{"compound": "Pb₃Sn₂Se₃S₂", "space_group": "#8", "method": "PBEsol", "formation energy referenced to the C2/m phases of Pb₃Sn₂S₅ and Pb₃Sn₂Se₅ [meV per atom]": 5.371}